LAK on r2SCAN geometries predicts that an O atom (bonded to 2 In and 1 Zn; to 2 In, 1 Ga and 1 Zn without the defect; 2.57 Å from the defect) at an O vacancy holding one H (charge +1; as H on metal; the missing O was bonded to 1 In, 1 Ga and 2 Zn; nearest metals Ga at 1.9 Å, Zn at 2.3 Å, Zn at 2.4 Å, In at 2.5 Å and Zn at 3.2 Å) in non-crystalline InGaZnO4 (remark: such values missed their lab check; a learned potential made the glass) has a ¹⁷O QCC (C_Q) of 3.30 MHz.